Computed values

BuSH adsorbed on bare monoclinic HfO2(-111), 0.76 intact molecules per nm²
functional: r2SCAN+rVV10
shortest interfacial S-Hf bond, adsorbate S to substrate Hf: 2.78 Å
S-H(ads)···O hydrogen bond length (shortest, H···O): 1.87 Å
largest Δr(S–H) upon adsorption: 0.033 Å